Computed values

DFT (LDA) predicts that the ordered Ta0.5Nb0.5N (100) surface [Imm2] (thickness t = 5.8 Å) has a mean distance to the nearest neighbour of 2.086 Å, a distance between the film's outermost nuclei of 4.211 Å and a shortest distance between two atoms of 2.023 Å. DFT-PBEsol predicts that the BrFPb (100) surface [P4/nmm] (thickness t = 4.1 Å) has a mean distance to the nearest neighbour of 2.505 Å, a distance between the film's outermost nuclei of 2.849 Å and a shortest distance between two atoms of 2.286 Å. DFT-PBE predicts that the ordered PdSi0.5Ge0.5 (001) surface [P2_1] (thickness t = 16.1 Å) has a mean distance to the nearest neighbour of 2.454 Å, a distance between the film's outermost nuclei of 15.49 Å and a shortest distance between two atoms of 2.355 Å. DFT-PBE predicts that the AlMo2N4W (010) surface [Cm] (thickness t = 7.7 Å) has a mean distance to the nearest neighbour of 1.924 Å, a distance between the film's outermost nuclei of 6.425 Å and a shortest distance between two atoms of 1.804 Å. DFT-PBEsol gives the As2Ga3P (100) surface [Imm2] (thickness t = 5.9 Å) a mean distance to the nearest neighbour of 2.380 Å, a distance between the film's outermost nuclei of 4.481 Å and a shortest distance between two atoms of 2.324 Å. DFT (LDA) predicts that the marcasite-type FeSe2 (100) surface (thickness t = 4.7 Å) (remark: doubtful) has a mean distance to the nearest neighbour of 2.196 Å, a distance between the film's outermost nuclei of 4.505 Å and a shortest distance between two atoms of 2.178 Å. DFT-PBE gives the C3GeSn4 (11-20) surface [P3m1] (thickness t = 7.5 Å) a mean distance to the nearest neighbour of 2.211 Å, a distance between the film's outermost nuclei of 7.598 Å and a shortest distance between two atoms of 2.076 Å. DFT-PBE predicts that the ordered Hf0.5Zr0.5O2 (100) surface [P2_1] (thickness t = 15.3 Å) has a mean distance to the nearest neighbour of 2.060 Å, a distance between the film's outermost nuclei of 14.49 Å and a shortest distance between two atoms of 1.948 Å. DFT-PBE gives the Sn2W (0001) surface [P6_222] (thickness t = 12.5 Å) a mean distance to the nearest neighbour of 2.805 Å, a distance between the film's outermost nuclei of 10.37 Å and a shortest distance between two atoms of 2.686 Å. DFT-PBEsol gives the (110) surface of TiFeSb [F-43m] (10.4 Å film) a mean distance to the nearest neighbour of 2.444 Å, a distance between the film's outermost nuclei of 8.324 Å and a shortest distance between two atoms of 2.255 Å. DFT-PBEsol predicts that the As2FeRbZr (100) surface [I-4m2] (thickness t = 8.4 Å) has a mean distance to the nearest neighbour of 2.660 Å, a distance between the film's outermost nuclei of 6.633 Å and a shortest distance between two atoms of 2.315 Å. DFT-PBEsol gives the 1T-NiTe2 (10-10) surface [P-3m1] (thickness t = 13.3 Å) a mean distance to the nearest neighbour of 2.510 Å, a distance between the film's outermost nuclei of 11.84 Å and a shortest distance between two atoms of 2.487 Å.